Computed values

Task: estimate the DFT (r2SCAN) result for Sr2AuP [R3m, rhombohedral].
Answer: calculated direct gap E_g,dir 0.703 eV